Calculated properties

Cu2CdSiS4 [I-42m], (100) surface, 5.4 Å film by r2SCAN+SOC => ionisation energy 5.74 eV
Ni3Sn [P63/mmc, no. 194], (10-10) facet, 13.6 Å thick layer by GGA-PBEsol => D(E) averaged from about 0.2 eV below to about 0.2 eV above EF 0.912 states/eV per atom
Sn2Ge3 [C2, no. 5], tin-site antimony (next to 2 Ge and 2 Sn), 1 out of 12 by r²SCAN => substitutional energy 0.56 eV
Ag12AlSn3 [P4/mmm, no. 123] by optB86b-vdW (remark: doubtful: it includes the strain energy of another functional's geometry) => formation energy -0.02 eV/atom
HfZrSi2O8 [I-4m2, no. 119] by HSE06 => E_onset (α = 10 μm⁻¹) 7.056 eV, reflectivity at 589 nm 8.839 %, real part of the complex refractive index at 589 nm 1.846, k (589 nm) 0.000, real part of the complex refractive index at 193 nm 2.180, k (193 nm) 0.000
Pt3Cu2 [P4/m] by r²SCAN => a-axis lattice constant 6.118 Å, unit-cell edge length c 3.717 Å
Zr2VCN2 [P3m1, no. 156], vanadium-site molybdenum, 1 out of 4 by r²SCAN (remark: doubtful: it includes the strain energy of another functional's geometry) => substitutional energy 1.10 eV
ScAuSnS4 [Imma, no. 74] by GGA-PBEsol => formation energy -0.86 eV/atom